compound  symmetry  functional  remark  calculated band gap [eV]
Sr2SmNbO6  P21/c  HSE06  4f levels left out  4.80
Na3LiP2O7  C2221  GW (G₀W₀@r2SCAN)  -  8.95